{"compound": "orthorhombic palladium monosilicide", "space_group": "Pnma, No. 62", "system": "complex of a carbon interstitial defect and a missing silicon atom (C_i–V_Si)", "method": "RPBE + defect scattering theory", "remark": "not checked against measurements; another form may be the real one; only metastable, as the same atoms are lower as a pair", "average residual resistivity per at.% over crystal directions, dilute limit [μΩ cm per at.%]": 35.9}
{"compound": "hexagonal YAl3", "space_group": "P63/mmc, No. 194", "system": "complex of a nitrogen interstitial defect and a missing yttrium atom (N_i–V_Y), in a hole beside the vacant site", "method": "LAK + defect scattering theory", "remark": "not checked against measurements", "average residual resistivity per at.% over crystal directions, dilute limit [μΩ cm per at.%]": 63.8}